* first intermediate in the aqueous cleavage of the Si-O bond of Si(OSiH3)(OH)2-OSiH3 (a cluster model of SiO2) by HF2⁻ with NH4⁺, 3 further explicit waters, etchant at 1 mol/L, its parts already together, associative path; at this point: adduct: B3LYP-D4/C-PCM interatomic distance r(Si-O) for the bond to the departing group 1.662 Å, Si–F bond distance (new bond) 1.800 Å, ∠(new bond, bond to LG) 89 deg
* CH₂CCO* → CH₂C* + CO* on Rh(111): harmonic transition-state theory on r2SCAN+rVV10//rev-vdW-DF2 (remark: the same calculation in rev-vdW-DF2 missed its lab check on barriers; the slab's lower magnetic state isn't used) log₁₀ of the forward rate constant kf (s⁻¹) at 200 °C 12.2, log₁₀ of the forward rate constant kf (s⁻¹) at 300 °C 12.3, log₁₀ of the forward rate constant kf (s⁻¹) at 400 °C 12.5, log10 of the reverse reaction rate per site in s⁻¹ at unit coverages and 300 °C 0.0, log10 of the reaction probability per incident gas molecule at 300 °C 0.0